{"compound": "Al4AsSb3", "space_group": "I-42m", "method": "vdW-DF2", "wavenumber of the lowest-lying optical phonon at the Brillouin zone centre (negative if imaginary) [cm-1]": 75.28}
{"compound": "MnNiGa", "space_group": "P63/mmc", "method": "DFT-r2SCAN", "mean atomic volume [A^3/atom]": 13.0}